DFT results

Calculations on cubic wolfram (Im-3m) (biaxially strained by +1% in the (001) plane) with PBEsol yield a mass density of 19.20 g/cm^3, a ⟨d_NN⟩ of 2.744 Å, a shortest bond length from W to its first coordination sphere of 2.744 Å, a longest W–neighbour distance in the first coordination sphere of 2.744 Å and an ε_⊥ (normal to the (001) plane) of -0.850 %. In the lab, unstrained W (cubic, Im-3m) shows a density of 19.3 g/cm³.

Calculations on rhombohedral ordered CdSe0.5Te0.5 (R3m) with PBEsol yield a mass density of 5.747 g/cm^3, a ⟨d_NN⟩ of 2.681 Å, a cell length a of 4.450 Å, a cell length c of 21.80 Å and an average distance from the Cd site to its 4 nearest neighbors of 2.727 Å.

Calculations on hexagonal TaSiC2 (P6_3mc) with PBEsol yield a mass density of 7.932 g/cm^3, a ⟨d_NN⟩ of 1.957 Å, a cell length a of 3.203 Å, a cell length c of 10.98 Å and an average distance from the Ta site to its 4 nearest neighbors of 2.073 Å.

Calculations on trigonal HfSiC2 (P3m1) with PBEsol yield a mass density of 7.393 g/cm^3, a ⟨d_NN⟩ of 1.979 Å, a cell length a of 3.291 Å, a cell length c of 11.05 Å and an average distance from the Hf site to its 4 nearest neighbors of 2.113 Å.

With r2SCAN, we obtain for Zr3GeO8 (P4/mmm) a mass density of 6.213 g/cm^3, a ⟨d_NN⟩ of 2.165 Å, a cell length a of 3.550 Å, a cell length c of 10.06 Å and an average distance from the Ge site to its 8 nearest neighbors of 2.135 Å.

Calculations on Mn3Ag2Cu (P3m1) with PBE (remark: doubtful) yield a mass density of 8.231 g/cm^3, a ⟨d_NN⟩ of 2.667 Å, a cell length a of 2.796 Å, a cell length c of 26.47 Å and an average distance from the Mn site to its 12 nearest neighbors of 2.738 Å.

With PBEsol, we obtain for cubic MoCo3 (Pm-3m) a mass density of 10.20 g/cm^3, a ⟨d_NN⟩ of 2.504 Å, a cell length a of 3.541 Å and an average distance from the Mo site to its 12 nearest neighbors of 2.504 Å.

With PBE, we obtain for rhombohedral yttrium indate (R32) a mass density of 5.936 g/cm^3, a ⟨d_NN⟩ of 2.200 Å, a cell length a of 5.668 Å, a cell length c of 15.18 Å and an average distance from the In site to its 6 nearest neighbors of 2.242 Å.